Calculated properties

Calculations on Al7PAs2Sb4 (R3m) (at 2 GPa) with mTASK yield a hole mass (harmonic mean over directions) of 0.329 m_e.